With TASK, we obtain for an O vacancy near the interface of monoclinic ZrO2(001) on amorphous SiO2 (0.6 Å into the amorphous SiO2 from interface 2, at a site bonded to 1 Si + 1 Zr) (remark: one site in one model; the same calculation in HSE06 missed its lab check) a transition level above valence band of monoclinic ZrO2 (0/-1) of 4.42 eV.